DFT-r2SCAN predicts that Al4BAs3Sb2 (space group #160) (under 1 GPa) has a lowest zone-centre optic mode frequency (negative when imaginary) of 42.61 cm-1.
PET-OMat-S (machine-learned potential) predicts that AuCu4Pd intermetallic (space group #216) has a lowest zone-centre optic mode frequency (negative when imaginary) of 49.94 cm-1.
DFT-r2SCAN gives MoZn8 (space group I4/mmm) a lowest zone-centre optic mode frequency (negative when imaginary) of 87.53 cm-1.
GFN1-xTB (tight binding) predicts that the tin germanide Sn2Ge3 (space group #74) has a lowest zone-centre optic mode frequency (negative when imaginary) of 21.48 cm-1.
DFT-HSE06 gives Au4SiP (space group #166) a lowest zone-centre optic mode frequency (negative when imaginary) of 41.58 cm-1.
DFT-r2SCAN predicts that half-Heusler TaPtGa has a lowest zone-centre optic mode frequency (negative when imaginary) of 173.0 cm-1, an average κ_L at 300 K of 30.11 W/m-K and an isotopically pure lattice thermal conductivity κ_pure at 300 K, averaged over x, y and z of 30.65 W/m-K.
PET-OMat-S (machine-learned potential) predicts that AgCuCo2O4 (space group P-6m2) (on the lattice of AgCuFe2O4) has a lowest zone-centre optic mode frequency (negative when imaginary) of 50.86 cm-1.
PET-OMat-S (machine-learned potential) gives the manganese gallium germanide MnGaGe (space group #129) (under biaxial strain of -2.4% in the (100) plane) a lowest zone-centre optic mode frequency (negative when imaginary) of 78.62 cm-1.
DFT-r2SCAN predicts that Co7In intermetallic (space group #225) (at the lattice parameters of Rh7In) has a lowest zone-centre optic mode frequency (negative when imaginary) of 78.03 cm-1.
DFT-r2SCAN gives VPt4 intermetallic (space group #87) a lowest zone-centre optic mode frequency (negative when imaginary) of 98.27 cm-1.
SG4 predicts that Ag2HgGeTe4 (space group #82) (under biaxial strain of +0.75% in the (001) plane) has a lowest zone-centre optic mode frequency (negative when imaginary) of 18.64 cm-1.
optPBE-vdW predicts that TiSnS2Te2 (space group #156) has a lowest zone-centre optic mode frequency (negative when imaginary) of 19.09 cm-1.
PET-OMat-S (machine-learned potential) gives the indium arsenide In3As2 (space group #166) (at the lattice parameters of Sc3As2) a lowest zone-centre optic mode frequency (negative when imaginary) of 60.13 cm-1.
DFT-PBEsol predicts that the sodium lithium tin oxide Na2Li2SnO4 (space group #12) (+3% [100] uniaxial strain) has a lowest zone-centre optic mode frequency (negative when imaginary) of 140.5 cm-1, an average high-frequency dielectric constant of 3.200 and a n_∞ (orientational average) of 1.789.
DFT-r2SCAN predicts that Ga2PN (space group #115) has a lowest zone-centre optic mode frequency (negative when imaginary) of 135.3 cm-1, an average κ_L at 300 K of 45.10 W/m-K, a lattice thermal conductivity perpendicular to the c axis at 300 K of 45.79 W/m-K, a lattice contribution to the c-axis thermal conductivity at 300 K of 43.74 W/m-K and an isotopically pure lattice thermal conductivity κ_pure at 300 K, averaged over x, y and z of 46.59 W/m-K.
DFT (LDA) gives the tungsten tin phosphide W2SnP (space group #99) a lowest zone-centre optic mode frequency (negative when imaginary) of 116.8 cm-1.
SevenNet-0 (machine-learned potential) predicts that the barium titanium arsenide BaTiAs2 (space group #194) (under biaxial strain of +3.6% in the (0001) plane) has a lowest zone-centre optic mode frequency (negative when imaginary) of 49.91 cm-1.
DFT (LDA) predicts that the cobalt niobium silicide Co2NbSi2 (space group #139) has a lowest zone-centre optic mode frequency (negative when imaginary) of 154.6 cm-1.
Measurements on V2O5 (Pmmn) find an electronic permittivity of 4 and a refractive index of 2.42. DFT-PBEsol gives orthorhombic V2O5 (space group #59) a lowest zone-centre optic mode frequency (negative when imaginary) of 63.05 cm-1, an average high-frequency dielectric constant of 5.459 and a n_∞ (orientational average) of 2.337.
DFT-HSE06 predicts that the strontium tin lead silicide Sr2SnPbSi (space group #6) (under biaxial strain of +1.2% in the (010) plane) has a lowest zone-centre optic mode frequency (negative when imaginary) of 50.46 cm-1.
DFT-PBEsol gives La2PtCu intermetallic (space group #38) (under biaxial strain of -2.4% in the (100) plane) a lowest zone-centre optic mode frequency (negative when imaginary) of 70.37 cm-1.
DFT-PBEsol gives the zirconium titanium oxide ZrTiO4 (space group #5) (under biaxial strain of +1.5% in the (001) plane) a lowest zone-centre optic mode frequency (negative when imaginary) of 129.9 cm-1.
DFT-PBEsol predicts that RuGa2 intermetallic (space group #70) has a lowest zone-centre optic mode frequency (negative when imaginary) of 76.63 cm-1.
DFT-HSE06 gives InGaS2Se (space group #8) ((001)-plane biaxial strain: +2.25%, cell clamped out of plane) a lowest zone-centre optic mode frequency (negative when imaginary) of 39.70 cm-1.
PET-MAD-S 1.6 (machine-learned potential) gives K2CdSiS3Te (space group #8) (at the lattice parameters of Ag2CdSiS3Te) a lowest zone-centre optic mode frequency (negative when imaginary) of -39.48 cm-1.
DFT-HSE06 gives the rhodium copper silicide Rh2CuSi2 (space group #127) a lowest zone-centre optic mode frequency (negative when imaginary) of 48.60 cm-1.
DFT-r2SCAN predicts that Mg2Zn2SSe3 (space group #160) has a lowest zone-centre optic mode frequency (negative when imaginary) of 42.97 cm-1.
DFT-HSE06 predicts that rock-salt ScS (space group Fm-3m) (-2.25% uniaxial strain along [001], other dimensions held) has a lowest zone-centre optic mode frequency (negative when imaginary) of 326.2 cm-1.
DFT-PBEsol predicts that TiRu3 intermetallic (space group #221) has a lowest zone-centre optic mode frequency (negative when imaginary) of 140.6 cm-1.
DFT-PBEsol gives CsRbK2Cd4As4 (space group C2/m) (+2.4% uniaxial strain along [001]) a lowest zone-centre optic mode frequency (negative when imaginary) of 35.92 cm-1.
HISS predicts that MgIn3 (space group I4/mmm) (on the lattice of TiIn3) has a lowest zone-centre optic mode frequency (negative when imaginary) of 72.93 cm-1.
DFT-r2SCAN gives Na2InI3 (space group Immm) a lowest zone-centre optic mode frequency (negative when imaginary) of 31.38 cm-1, an average high-frequency dielectric constant of 4.299 and a n_∞ (orientational average) of 2.073.